{"compound": "Li3LaAs2", "space_group": "P-3m1", "method": "r2SCAN, harmonic", "ω_upper/ω_lower of the lowest phonon gap (r2SCAN, 1 if none)": 1.16, "phonon cutoff frequency from r2SCAN [cm^-1]": 430, "lowest Γ-point optical phonon frequency (r2SCAN, negative if imaginary) [cm^-1]": 106}